Q: What does r2SCAN+U give for Rb₂TlCrF₆ in Fm3̄m?
A: The volume is 18.4 Å³ per atom.

Task: estimate the r²SCAN result for Hf₂TiPd₄As₄ in Pm.
Answer: volume 17.6 Å³ per atom

Task: estimate the r²SCAN result for ZrTaMo in Imma.
Answer: mean Bader charge (Zr) 1.32 e, mean Bader charge (Ta) -0.29 e and mean Bader charge (Mo) -1.03 e

Task: estimate the r²SCAN result for Zr₂Co₂Ge in C2/c.
Answer: largest spin moment within a sphere 0.83 μB